Simulation summary

Calculations on the Si₁₋ₓGeₓ (x = 0.9375)/Si heterojunction, pseudomorphic on Si(001) with HSE06 with spin–orbit coupling yield a conduction band offset of Si with respect to Si₀.₀₆₂₅Ge₀.₉₃₇₅ of -0.360 eV, a valence band offset of Si₀.₀₆₂₅Ge₀.₉₃₇₅ with respect to Si of 0.984 eV, a computed E_g(Si₀.₀₆₂₅Ge₀.₉₃₇₅) of 0.498 eV and a computed E_g(Si) of 1.12 eV.

Calculations on the SrSnO₃/BiScₓIn₁₋ₓO₃ (x = 0.25) heterojunction, pseudomorphic on BiSc₀.₂₅In₀.₇₅O₃(001) with a dielectric-dependent hybrid with spin–orbit coupling (remark: this method failed a lab check: barrier for electrons) yield a conduction band offset of BiSc₀.₂₅In₀.₇₅O₃ with respect to SrSnO₃ of 0.735 eV.

With HSE06 with spin–orbit coupling, we obtain for the InAs/AlAs₁₋ₓSbₓ (x = 0.75) heterojunction, pseudomorphic on AlAs₀.₂₅Sb₀.₇₅(001) a conduction band offset of AlAs₀.₂₅Sb₀.₇₅ with respect to InAs of 1.23 eV, a valence band offset of InAs with respect to AlAs₀.₂₅Sb₀.₇₅ of -0.0662 eV, a computed E_g(InAs) of 0.307 eV and a computed E_g(AlAs₀.₂₅Sb₀.₇₅) of 1.47 eV.

With HSE06 with spin–orbit coupling, we obtain for the In₀.₁₈₇₅Al₀.₁₂₅Ga₀.₆₈₇₅As/GaAs₁₋ₓSbₓ (x = 0.1875) heterojunction, pseudomorphic on GaAs(001) a conduction band offset of GaAs₀.₈₁₂₅Sb₀.₁₈₇₅ with respect to In₀.₁₈₇₅Al₀.₁₂₅Ga₀.₆₈₇₅As of 0.0519 eV, a valence band offset of In₀.₁₈₇₅Al₀.₁₂₅Ga₀.₆₈₇₅As with respect to GaAs₀.₈₁₂₅Sb₀.₁₈₇₅ of -0.292 eV, a computed E_g(In₀.₁₈₇₅Al₀.₁₂₅Ga₀.₆₈₇₅As) of 1.23 eV and a computed E_g(GaAs₀.₈₁₂₅Sb₀.₁₈₇₅) of 0.989 eV.

Calculations on the In₀.₇₅Al₀.₁₈₇₅Ga₀.₀₆₂₅As/In₀.₁₈₇₅Al₀.₈₁₂₅As₀.₂₅Sb₀.₇₅ heterojunction, pseudomorphic on In₀.₈₇₅Al₀.₁₂₅As(001) with HSE06 with spin–orbit coupling yield a conduction band offset of In₀.₁₈₇₅Al₀.₈₁₂₅As₀.₂₅Sb₀.₇₅ with respect to In₀.₇₅Al₀.₁₈₇₅Ga₀.₀₆₂₅As of 1.09 eV, a valence band offset of In₀.₇₅Al₀.₁₈₇₅Ga₀.₀₆₂₅As with respect to In₀.₁₈₇₅Al₀.₈₁₂₅As₀.₂₅Sb₀.₇₅ of -0.308 eV, a computed E_g(In₀.₇₅Al₀.₁₈₇₅Ga₀.₀₆₂₅As) of 0.651 eV and a computed E_g(In₀.₁₈₇₅Al₀.₈₁₂₅As₀.₂₅Sb₀.₇₅) of 1.44 eV.

With a dielectric-dependent hybrid with spin–orbit coupling, we obtain for the LaScO₃/KNbO₃ heterojunction, pseudomorphic on LaScO₃(001) (remark: this method failed a lab check: barrier for electrons) a conduction band offset of KNbO₃ with respect to LaScO₃ of -3.10 eV.

With a dielectric-dependent hybrid with spin–orbit coupling, we obtain for the PbZrₓSn₁₋ₓO₃ (x = 0.25)/Ba₀.₅Sr₀.₅Zr₀.₂₅Hf₀.₇₅O₃ heterojunction, pseudomorphic on PbZr₀.₂₅Sn₀.₇₅O₃(001) (remark: this method failed a lab check: barrier for electrons) a conduction band offset of Ba₀.₅Sr₀.₅Zr₀.₂₅Hf₀.₇₅O₃ with respect to PbZr₀.₂₅Sn₀.₇₅O₃ of 1.17 eV.

Calculations on the ZnS₁₋ₓTeₓ (x = 0.5)/ZnSe heterojunction, pseudomorphic on GaAs(001) with HSE06 with spin–orbit coupling yield a conduction band offset of ZnSe with respect to ZnS₀.₅Te₀.₅ of -0.380 eV, a valence band offset of ZnS₀.₅Te₀.₅ with respect to ZnSe of 0.544 eV, a computed E_g(ZnS₀.₅Te₀.₅) of 2.15 eV and a computed E_g(ZnSe) of 2.32 eV.